DFT results

| compound | space group | case | functional | remark | result |
|---|---|---|---|---|---|
| monoclinic HfO2 | P21/c | Ta on Hf's site next to interstitial H, net spin 0 μB at charge +2 and 1 μB at charge +1, in a metastable form at charge +1 | r²SCAN | one charge is never the lowest (negative U); the pair isn't bound at some charges; such energies were too low in their lab check | vertical excitation energy from the defect level to the CBM, initial charge state +1 1.79 eV |
| 4H-SiC | - | defect pair of C-site P and Si-site P (PC–PSi), C_h–Si_k site pair, total magnetization 0 μ_B (q = +2) and 1 μ_B (q = +1) | HSE06 | one charge is never the lowest (negative U); the pair isn't bound at some charges; such energies were too low in their lab check | vertical excitation energy from the defect level to the CBM, initial charge state +1 1.38 eV; E_em for hole capture at q = +1 (vertical, if radiative) 1.76 eV |
| hexagonal La2O3 | P-3m1 | Sb on La's site, net spin 1 μB at charge -1 and 0 μB at charge -2, in a metastable form at charge -2 | r²SCAN | one charge is never the lowest (negative U); such energies were too low in their lab check | vertical excitation energy from the defect level to the CBM, initial charge state -2 2.26 eV |
| ZB GaAs | - | defect pair of As-site O and an As monovacancy (OAs–VAs), spin-polarized, total moment 1 μB at charge state -1 and 0 μB at charge state -2, not the lowest-energy structure but a metastable one at charge state -1 | HISS | one charge is never the lowest (negative U); the same atoms are lower as another defect; such values missed their lab check | vertical excitation energy from the defect level to the CBM, initial charge state -2 0.96 eV; E_em for hole capture at q = -2 (vertical, if radiative) 0.76 eV |
| ordered Hf0.5Zr0.5O2 | Pc, No. 7 | defect pair of Hf-site W and a H interstitial defect (W_Hf–H_i), spin-polarized, total moment 2 μB at charge state +1 and 1 μB at charge state 0, not the lowest-energy structure but a metastable one at charge state 0 | r²SCAN | such energies were too low in their lab check | vertical excitation energy from the defect level to the CBM, initial charge state 0 1.43 eV |
| sapphire (Al2O3) | - | defect pair of O-site F and an O monovacancy (FO–VO), spin-polarized, total moment 0 μB at charge state +1 and 1 μB at charge state 0, not the lowest-energy structure but a metastable one at charge state +1 | HSE06 | such energies were too low in their lab check | vertical excitation energy from the defect level to the CBM, initial charge state 0 3.14 eV; E_em for hole capture at q = 0 (vertical, if radiative) 4.97 eV |
| diamond cubic Si | - | defect pair of a substitutional Sn dopant and a C interstitial defect (Sn_Si–C_i), net magnetization 0 μB (q = 0), 1 μB (q = -1) | HISS | such values missed their lab check | vertical excitation energy from the defect level to the CBM, initial charge state -1 0.24 eV; E_em for hole capture at q = -1 (vertical, if radiative) 1.18 eV; vertical optical ionization energy, hole to the valence band, initial charge state 0 1.39 eV |
| bixbyite In2O3 | Ia-3, No. 206 | defect pair of O-site N and a H interstitial defect (N_O–H_i), spin-polarized, total moment 1 μB at charge state +3 and 0 μB at charge state +2, not the lowest-energy structure but a metastable one at charge state +3 | HISS | it has rearranged away from the named sites; one charge is never the lowest (negative U); the pair isn't bound at some charges; the host also self-traps holes; such values missed their lab check | vertical optical ionization energy, hole to the valence band, initial charge state +3 2.61 eV |
| monoclinic ZrO2 | P21/c | Ti on Zr's site, net spin 1 μB at charge +1 and 0 μB at charge 0 | HSE06 | the same atoms are lower as another defect; the host also self-traps holes; such energies were too low in their lab check | vertical optical ionization energy, hole to the valence band, initial charge state +1 1.75 eV |